* Al8Sb3As5 (P-42m): hybrid DFT (HSE06) calculated energy gap 1.36 eV
* potassium osmate(VI) (I4/mmm, #139), spin-unpolarized: DFT (r2SCAN) volume per atom 14.2 Å³ per atom
* Ca4Sc7ZrO16 (Pmc2_1, #26): DFT (r2SCAN) volume per atom 11.8 Å³ per atom
* Mo2Si (I4/mcm, #140): DFT (r2SCAN) calculated energy gap 0.00 eV
* LiAgAlBS4 (I-4), (110) surface: DFT (r2SCAN) γ_surf 0.50 J/m²
* Li2Ba2(O2)3 (P-1): hybrid DFT (HSE06) calculated energy gap 4.59 eV
* silver monochloride (P6_3/mmc, #194): rev-vdW-DF2 net magnetic moment μ 0.00 Bohr magnetons per atom
* Ba3Sc2Cu6In2O5 (Pmm2, #25): DFT (r2SCAN) net magnetic moment μ 0.00 Bohr magnetons per atom
* InAlO3 (R3m, #160): DFT (r2SCAN) bulk modulus 207 GPa
* Hf3TlB5 (P-6m2), (0001) surface: DFT (r2SCAN) (remark: on (0001), next to Tl) dissociative adsorption barrier of gas-phase H2 (r2SCAN) 1.66 eV, r2SCAN saddle-point energy for H2 dissociation 1.66 eV, final-state energy for H2 dissociation onto adjacent sites (r2SCAN) 1.10 eV
* Rh3IrIn4 (Im-3m, #229): r²SCAN+rVV10 shear modulus G 30.8 GPa, elastic modulus 87.6 GPa
* Co3Cu5C (P-3m1, #164), spin-unpolarized: DFT (r2SCAN) ρ_calc 9.00 g/cm3, cohesive energy per atom 4.31 eV atom⁻¹, DOS at EF 1.122 per eV per atom
* Nd3Y4Pt3 (P6_3mc, #186): DFT (r2SCAN) shear modulus G 18 GPa, elastic modulus 49 GPa
* Nb3PtC2 (P6_3/mmc, #194): DFT (PBEsol) E_form -0.58 eV atom⁻¹
* La5RhTe4 (P4/nmm): DFT (PBEsol) calculated energy gap 0.00 eV
* Zn2AlSbTe2 (Cc, #9), carriers: holes: hybrid DFT (HSE06) HSE06 hole effective mass along the lightest direction 0.43 m_0, maximum effective mass of holes over all directions with the HSE06 hybrid functional 0.49 m_0, assured hole density-of-states effective mass (HSE06) 0.62 m_0, hole Fermi surface complexity factor (HSE06) 1.6, assured p-type complexity factor at the HSE06 level 1.6, minimum same-k energy spacing between the topmost valence band and the next near the valence band maximum in HSE06 0.01 eV
* (100) Gd3NTe3 surface (Pnma, #62): DFT (r2SCAN) γ_surf 0.20 J/m²
* Ca5Mn2N6 (Pm, #6): DFT (r2SCAN) maximum on-site magnetic moment 0.79 Bohr magnetons, saturation magnetization 0.00 T, ferromagnetic stabilization energy relative to the lowest competing magnetic order -2 meV per magnetic atom
* BaLuHO2 (Imma): DFT (r2SCAN) E_form -2.65 eV atom⁻¹
* AgScSCl2 (P21/m): DFT (r2SCAN) net magnetic moment μ 0.00 Bohr magnetons per atom
* SiN (Pnnm): DFT (r2SCAN) shear modulus G 94 GPa, elastic modulus 237 GPa
* InSiS3 (P-31m, #162): optB86b-vdW volume per atom 21.9 Å³ per atom
* monoclinic yttrium orthoborate, ion: Cu, by: interstitial, directions: 1: a search for hops corrected in HSE06 (with a learned potential, which alone relaxed some or all structures) HSE06 migration barrier of interstitial Cu along the lowest-energy path 1.35 eV
* Zr3TaN4 (R-3m): DFT (r2SCAN) bulk modulus 283 GPa